DFT results

According to PET-MAD-S 1.6+D3(BJ) (machine-learned potential), ordered Cs0.25K0.75Cd0.5Hg0.5Sb in P2/m (2:2 superlattice) has an E_f of -0.48 eV atom⁻¹.
At the LDA level, Pb3CdTe2Se2 in P21/m (2:2 superlattice) (remark: doubtful: the gap is so narrow that the bands may be inverted) shows an electron band mass of 0.14 m_0.
At the PBE level, ordered ScTa0.5Nb0.5O4 in Pmmm (1:1 superlattice) shows an E_f of -3.11 eV atom⁻¹.
At the r2SCAN+D3(BJ) level, In2GaAlSb2As2 in Pm (1 + 1 superlattice) (remark: doubtful: it includes the strain energy of another functional's geometry) shows an E_f of -0.27 eV atom⁻¹.
According to r2SCAN, LaPd2GaSb in Pma2 (2:2 superlattice) has a calculated E_gap of 0.00 eV.
As measured, NaNbO3 (Pbcm) has a band gap of 3.4 eV (approximate typical value). According to PBE, sodium metaniobate in R3c has a calculated E_gap of 2.87 eV.
According to r2SCAN+D3(BJ), an ultrathin sheet of ordered In0.5Ga0.5S (bilayer, parallel stacking, S above subsurface S) (remark: doubtful) has an ionization potential of 5.89 eV.
At the MACE-MPA-0 (machine-learned potential) level, HfSn3Se8 in R-3m shows an elastic stiffness coefficient c44 of 14.31 GPa, a Γ-point frequency of the computational cell's topmost phonon branch of 190.4 cm-1, a Hill-averaged Poisson ratio of 0.259, a polycrystalline P-wave velocity of 2.956 km s⁻¹, a polycrystalline transverse sound velocity of 1.686 km s⁻¹ and a Debye temperature from elastic wave velocities of 183.5 K.